When Pb replacing Sn (PbSn) (12-fold site) in Ca3Rh4Sn13 in No. 223 (1/26 substitution) is calculated with r²SCAN, the DOS near E_F (about ±0.4 eV) is 0.373 states/eV per atom.
When PbSnTe2 in No. 166 is calculated with LDA, the lattice parameter a is 4.464 Å, the unit cell dimension c is 21.91 Å, the density ρ is 7.656 g/cc, the mean NN distance is 3.142 Å and the closest atom–atom distance is 3.126 Å.
When an atomically thin sheet of ordered Sn0.5Ge0.5Se in No. 26 (thickness 1 layer) is calculated with PET-MAD-S 1.6 (machine-learned potential) (remark: doubtful: it includes the strain energy of another functional's geometry), the enthalpy of formation is -0.23 eV atom⁻¹.
We ran PET-OMAD-S (machine-learned potential) on S substituting for Ge (next to 4 Ge) in Si5Ge4Sn in Imm2 (1 in 20) and found that its substitution energy is 1.09 eV.
We ran PW91 on LaYScTl9 in No. 156 (remark: doubtful: it includes the strain energy of another functional's geometry) and found that its excess enthalpy over a mechanical mixture of P-3m1 La2ScTl9 and P-3m1 Y2ScTl9 is -0.071 meV/atom.
When InAl2P2As in No. 44 is calculated with GGA-PBEsol, the lattice parameter a is 4.000 Å, the b-axis lattice constant is 12.04 Å, the unit cell dimension c is 5.664 Å, the density ρ is 3.721 g/cc, the mean NN distance is 2.412 Å and the closest atom–atom distance is 2.368 Å.
When a (11-20)-oriented Sc2OSeTe surface in No. 160 (5.5 Å slab) is calculated with GGA-PBE, the E_vac − E_CBM is 3.69 eV.
When Al2GaP2As in No. 156 is calculated with GGA-PBEsol, the enthalpy of formation is -0.47 eV atom⁻¹.
When ordered Ba0.5Sr0.5F2 in No. 166 is calculated with LDA, the calculated band gap is 6.63 eV.
When ordered Sn0.75Si0.25 in No. 115 is calculated with GGA-PBE, the cell volume per atom is 32.1 Å³/atom.
We ran GGA-PBEsol on TiZrSnSiO8 in P-1 and found that its calculated band gap is 1.63 eV.
We ran r²SCAN on a (001)-oriented rocksalt silver(I) chloride surface (8.2 Å slab) (remark: doubtful: it includes the strain energy of another functional's geometry) and found that its surface energy is 0.19 J m⁻².
When an atomically thin sheet of Mo3Se4 in No. 166 (2-layer) is calculated with PBE+D3(BJ), the mean NN distance is 2.535 Å, the thickness between the outermost atoms is 25.92 Å and the mean interlayer d-spacing is 14.55 Å.
When the (110) surface of GaP (gallium(III) phosphide) (9.7 Å slab) is calculated with PBE+D3 (remark: doubtful: it includes the strain energy of another functional's geometry), the surface energy is 0.99 J m⁻². In experiments on it, the surface energy is 1.5 J/m² (single crystal, (110) face, indentation bend fracture).
We ran GGA-PBEsol on I substituting for Se (next to 4 Zn) in CdZn3Se4 in Pmm2 (under +1.2% of biaxial strain in the (100) plane ({110} on the underlying cubic axes), 1 in 16) (remark: doubtful: it includes the strain energy of another functional's geometry) and found that its substitution energy is 1.03 eV.
We ran GGA-PBEsol on a (100)-oriented Mo2Re surface in No. 69 (4.7 Å slab) and found that its DOS near E_F (about ±0.2 eV) is 1.363 states/eV per atom.